Calculations on a Ga atom (with a share of the trapped electrons; neighbours O at 1.89, 1.92 and 1.97 Å; nearest metal Ga at 2.41 Å; 1.69 Å from the defect) at an O vacancy holding one H (charge -1; as H on metal; the missing O was bonded to 1 In, 2 Ga and 1 Zn; nearest metals Ga at 1.7 Å, Ga at 1.7 Å, Zn at 1.9 Å, In at 2.6 Å and Ga at 3.2 Å) in amorphous phase of In-Ga-Zn-O with 1:3:6 cation stoichiometry with DFT-r2SCAN (remark: not checked against measurements; a learned potential made the glass; metals trap two of the electrons, and in HSE06 such forms are almost never as stable as charge +1; without the cell's charged background, about 0.2 eV higher per unit of positive charge; with the core hole its sign may differ) yield a Ga 1s binding energy shift in the initial-state approximation, relative to the Ga mean in the pristine film of 0.25 eV and an initial-state ΔBE(Ga 1s) vs. the same atom without the defect of -0.18 eV.
Calculations on a Ga atom (bonded to 5 O; to 4 O without the defect; 2.37 Å from the defect) at interstitial H (charge +1; as a hydroxyl; nearest metals Ga at 2.4 Å, In at 2.6 Å, In at 2.7 Å, In at 3.0 Å and Ga at 3.3 Å) in amorphous phase of In-Ga-Zn-O with 2:2:1 cation stoichiometry with DFT-r2SCAN (remark: not checked against measurements; a learned potential made the glass; includes a lasting rearrangement of the glass; without the cell's charged background, about 0.2 eV higher per unit of positive charge; with the core hole its sign may differ) yield a Ga 1s binding energy shift in the initial-state approximation, relative to the Ga mean in the pristine film of 0.43 eV and an initial-state ΔBE(Ga 1s) vs. the same atom without the defect of 0.23 eV.